Computed values

- Na4Cd3(CO3)4(OH)2 [P21/c, #14]: HSE06 calculated smallest valence-to-conduction band separation at the same k-point 4.93 eV, bandgap calculated with spin–orbit coupling (SOC) 4.81 eV
- Au6ORb12 [R-3, #148]: r2SCAN product of resistivity and electron mean free path along the least favourable axis 71.3 ×10⁻¹⁶ Ω m²
- RbK2CmV2O8 [P-3m1, #164]: r2SCAN Cm 5f electron count per atom (filled states) 7.1, center of gravity of occupied Cm 5f states relative to the valence band edge E_v -0.65 eV, V 3d orbital occupancy per atom 3.0, occupied V 3d band center relative to the valence band maximum -3.59 eV, O 2p orbital occupancy per atom 4.9, occupied O 2p band center relative to the valence band maximum -2.54 eV
- C16H11ClN2O4 [P-1, #2]: r²SCAN+rVV10 d_NN(C–Cl) 1.72 Å
- Pt2Ru3V3 [Pmmm, #47]: r²SCAN with spin–orbit coupling magnetocrystalline anisotropy constant 0.32 MJ/m³, magnetic anisotropy energy (MAE) 0.074 meV per magnetic atom, μ₀M_spin 0.15 T
- F3InMn [Ama2, #40]: r²SCAN+U CBM effective mass 0.60 m₀
- Br2ClIn2Tl [I4/mmm, #139]: HSE06 calculated smallest valence-to-conduction band separation at the same k-point 1.70 eV, bandgap calculated with spin–orbit coupling (SOC) 1.59 eV, calculated lowest direct energy gap with spin–orbit effects 1.59 eV
- BaGaIn2Pd2 [P4/mmm, #123]: r2SCAN V_zz at the Ba nucleus -2.68 ×10²¹ V/m², asymmetry parameter of the electric field gradient at Ba 0.00, abs(C_Q) for Ba 15.3 MHz, Ba NQR frequency ν_NQR (highest line) 7.63 MHz, V_zz at the Pd nucleus -0.90 ×10²¹ V/m², asymmetry parameter of the electric field gradient at Pd 0.09
- Cr4CuMgSe8 [F-43m, #216]: r2SCAN Cu 3d orbital occupancy per atom 9.7, band center ε_3d − E_F of occupied Cu states -1.91 eV, Cr 3d orbital occupancy per atom 4.7, band center ε_3d − E_F of occupied Cr states -2.07 eV, Se 4p orbital occupancy per atom 4.7, band center ε_4p − E_F of occupied Se states -2.84 eV
- Mg2NpO8Pa [Cmmm, #65]: r2SCAN d_NN(Np–O) 1.91 Å, d_NN(Pa–O) 2.02 Å, d_NN(Mg–O) 2.03 Å
- Cr2Ga4O9 [P-3c1, #165]: r²SCAN+U bandgap pressure coefficient α_P 13.5 meV/GPa, calculated ∂E_g/∂(ln V) -3.17 eV, calculated volume deformation potential of the minimum direct band gap -3.12 eV, normalized volume derivative of the magnetic moment, (V/M)(dM/dV) 0.19, bulk modulus of elasticity 235 GPa
- AuPdSc [I4mm, #107]: r2SCAN absorption cross section per particle volume (C_abs/V) for a small sphere immersed in water, 400 to 700 nm 13 μm²/μm³, absorption cross section per particle volume (C_abs/V) for a small sphere immersed in water, 700 to 1350 nm 9.7 μm²/μm³